AlCuC2O6 (space group R-3, #148) was studied in r2SCAN meta-GGA, where its theoretical bandgap energy equals 1.70 eV. Al2Nb3Ti3C4 (space group P-3m1, #164) ((10-10) biaxial strain, ε∥ = +3%, ε⊥ = 0) was studied in RPBE, where its theoretical bandgap energy equals 0.00 eV. Within RPBE, AlGa3Zn2O8 (space group R-3m, #166) ((0001) in-plane biaxial strain of -0.75%) is found to have a theoretical bandgap energy of 3.03 eV. As measured, AlP (F-43m) has a band gap of 2.45 eV (300 K). Within GW (G₀W₀@PBE), wurtzite AlP (space group P63mc) is found to have a theoretical bandgap energy of 2.81 eV. PbCsCl3 (space group R3m, #160) ((0001) in-plane biaxial strain of -1%) was studied in GW (G₀W₀@PBE), where its theoretical bandgap energy equals 3.24 eV. Within r2SCAN+rVV10, Pb4SSe3 (space group Pmm2, #25) (space group Pmm2 prior to optimization) is found to have a theoretical bandgap energy of 0.56 eV. SnGeSi2O8 (space group P1, #1) ([001] axis strained uniaxially by +1.5%) was studied in HSE06@PBE, where its theoretical bandgap energy equals 5.25 eV. Experiment gives unstrained HfS3 (ZrSe3 type, P21/m) an optical gap of 2.8 eV (optical absorption). Within r2SCAN+rVV10, HfS3 (space group P2_1/m, #11) ((001) in-plane biaxial strain of +4.5%) is found to have a theoretical bandgap energy of 1.49 eV. Within GGA-PBEsol, InPdLi2 (space group F-43m, #216) (ε = +2.25% along [111], all other strain components zero) is found to have a theoretical bandgap energy of 0.00 eV. InBN2 (space group P3m1, #156) (using the GaBN2 cell parameters) was studied in SCAN, where its theoretical bandgap energy equals 1.88 eV. Within HSE06@PBE, a sheet of Pt4Tl2Bi3Cl3 is found to have a theoretical bandgap energy of 2.03 eV. Within PBE+D3(BJ), CdSnO2 (space group P4mm, #99) (using the SnZnO2 cell parameters) is found to have a theoretical bandgap energy of 0.39 eV.